{"compound": "GeSi7", "space_group": "P-43m", "system": "(311) surface", "method": "r2SCAN+rVV10", "specific surface energy [J/m2]": 1.58}
{"compound": "MnPd4", "space_group": "I4/m", "system": "(001) surface plane", "method": "r2SCAN meta-GGA", "specific surface energy [J/m2]": 1.71}
{"compound": "GeMn3Ti2", "space_group": "P63/mmc", "system": "(11-21) surface plane", "method": "r2SCAN meta-GGA", "specific surface energy [J/m2]": 1.80}
{"compound": "Na3AlH6 (trisodium hexahydroaluminate)", "space_group": "P21/c", "system": "(011) surface plane", "method": "r2SCAN meta-GGA", "specific surface energy [J/m2]": 0.45}
{"compound": "Cr2B (dichromium boride)", "space_group": "I4/mcm", "system": "(111) surface plane, no spin", "method": "r2SCAN meta-GGA", "specific surface energy [J/m2]": 3.92}
{"compound": "ordered TiGe0.25Si1.75", "space_group": "I212121", "system": "(012) surface plane", "method": "r2SCAN meta-GGA", "specific surface energy [J/m2]": 1.85}
{"compound": "GeSc3Se2", "space_group": "Immm", "system": "(105) surface plane", "method": "r2SCAN meta-GGA", "specific surface energy [J/m2]": 0.74}
{"compound": "Ba2O7Ru2", "space_group": "Ima2", "system": "(130) surface plane", "method": "r2SCAN meta-GGA", "specific surface energy [J/m2]": 0.99}
{"compound": "BaGa2GeS6 (BGGS)", "space_group": "P1", "system": "(100) surface plane", "method": "r2SCAN meta-GGA", "remark": "may be polar", "specific surface energy [J/m2]": 0.56}
{"compound": "As2Ni4Zr", "space_group": "P42/mnm", "system": "(211) surface plane", "method": "r2SCAN meta-GGA", "specific surface energy [J/m2]": 1.52}
{"compound": "GeRbS3Tl", "space_group": "C2/m", "system": "(20-1) surface plane", "method": "r2SCAN+rVV10", "specific surface energy [J/m2]": 0.25}
{"compound": "Mg2Cd3TeS4", "space_group": "Cmc21", "system": "(100) surface", "method": "r2SCAN meta-GGA", "specific surface energy [J/m2]": 0.34}
{"compound": "Y3RuO6", "space_group": "R-3", "system": "(21-34) surface", "method": "r2SCAN meta-GGA", "specific surface energy [J/m2]": 1.36}
{"compound": "Dy4MgCo", "space_group": "F-43m", "system": "(111) surface, no spin", "method": "r2SCAN meta-GGA", "specific surface energy [J/m2]": 1.04}
{"compound": "NiAs-type titanium arsenide", "system": "(10-11) surface plane", "method": "r2SCAN+rVV10", "specific surface energy [J/m2]": 1.75}
{"compound": "Zr3NiO", "space_group": "Cmcm", "system": "(010) surface, no spin", "method": "r2SCAN meta-GGA", "specific surface energy [J/m2]": 1.55}
{"compound": "Al3FeMn2", "space_group": "P4/mmm", "system": "(102) surface plane", "method": "r2SCAN meta-GGA", "specific surface energy [J/m2]": 1.74}
{"compound": "Fe4YZr", "space_group": "F-43m", "system": "(110) surface plane", "method": "r2SCAN meta-GGA", "specific surface energy [J/m2]": 1.98}
{"compound": "Hf7ZrO16", "space_group": "P-1", "system": "(101) surface", "method": "r2SCAN meta-GGA", "specific surface energy [J/m2]": 1.50}
{"compound": "Ag3AsS4 (silver thioarsenate)", "space_group": "I-42m", "system": "(101) surface plane", "method": "r2SCAN meta-GGA", "specific surface energy [J/m2]": 0.25}
{"compound": "AsCa4Cl5", "space_group": "Cmmm", "system": "(100) surface plane", "method": "r2SCAN meta-GGA", "specific surface energy [J/m2]": 0.30}
{"compound": "Ge4Mn4Sc3", "space_group": "Immm", "system": "(015) surface plane", "method": "r2SCAN meta-GGA", "specific surface energy [J/m2]": 1.46}
{"compound": "Hf2Zn", "space_group": "I4/mmm", "system": "(100) surface plane", "method": "r2SCAN meta-GGA", "specific surface energy [J/m2]": 2.12}
{"compound": "MnFeGe2", "space_group": "P21", "system": "(110) surface", "method": "r2SCAN meta-GGA", "specific surface energy [J/m2]": 0.95}
{"compound": "CaLa3Pt2", "space_group": "Pmc21", "system": "(100) surface plane", "method": "r2SCAN meta-GGA", "specific surface energy [J/m2]": 0.70}
{"compound": "MnFe7", "space_group": "I4/mmm", "system": "(114) surface", "method": "r2SCAN meta-GGA", "specific surface energy [J/m2]": 2.34}
{"compound": "Ca3NbO6", "space_group": "R-3", "system": "(14-50) surface plane", "method": "r2SCAN meta-GGA", "specific surface energy [J/m2]": 0.59}
{"compound": "Ba4O11Ta4", "space_group": "P4/mmm", "system": "(110) surface plane", "method": "r2SCAN meta-GGA", "specific surface energy [J/m2]": 1.20}
{"compound": "Bi4O11Ta2", "space_group": "P-1", "system": "(001) surface plane", "method": "r2SCAN meta-GGA", "specific surface energy [J/m2]": 0.53}
{"compound": "Bi12O20Sn", "space_group": "I23", "system": "(110) surface plane", "method": "r2SCAN meta-GGA", "remark": "may be polar", "specific surface energy [J/m2]": 0.70}
{"compound": "CuSeO3 (copper(II) selenite)", "space_group": "P-1", "system": "(01-1) surface plane", "method": "r2SCAN meta-GGA", "specific surface energy [J/m2]": 0.23}
{"compound": "AlGa2N3", "space_group": "Imm2", "system": "(100) surface plane", "method": "r2SCAN meta-GGA", "specific surface energy [J/m2]": 2.20}